Computed values

TiNb₃CN₃ in P3m1 / RPA@r2SCAN / formation energy from the elements: -1.1 eV atom⁻¹
PbGe2SSe2 in P3m1 / PET-MAD-S 1.6 (machine-learned potential) / formation energy from the elements: -0.3 eV atom⁻¹
La₂SSe₂ in C2/m / DFT (r2SCAN) / formation energy from the elements: -2.3 eV atom⁻¹
ordered In₀.₂Ga₀.₈As₀.₆Sb₀.₄ in R3m / PET-OMat-S (machine-learned potential) / formation energy from the elements: -0.2 eV atom⁻¹
AgMg5 in I4/mcm / DFT-PBEsol / formation energy from the elements: 0.0 eV atom⁻¹
C₅H₅N₃Te in P-1 / MS1 (remark: doubtful: it includes the strain energy of another functional's geometry) / formation energy from the elements: 0.1 eV atom⁻¹
GdZn2Ge2 in I4/mmm / BEEF-vdW (remark: doubtful: it includes the strain energy of another functional's geometry) / formation energy from the elements: -0.3 eV atom⁻¹
Bi₃S₃O₂ in I4/mmm / r2SCAN+D3(BJ) / formation energy from the elements: -0.9 eV atom⁻¹
LiCdBN₂ in I-4m2 / RPA@r2SCAN / formation energy from the elements: -0.5 eV atom⁻¹
MgLi₂PbS₄ in I-42m / DFT-PBEsol / formation energy from the elements: -0.9 eV atom⁻¹
SnNi₂SeS₂ in C2/m / DFT-PBEsol / formation energy from the elements: -0.4 eV atom⁻¹
C₂H₇NS in Cc / r2SCAN+rVV10+SOC (remark: doubtful: it includes the strain energy of another functional's geometry) / formation energy from the elements: -0.2 eV atom⁻¹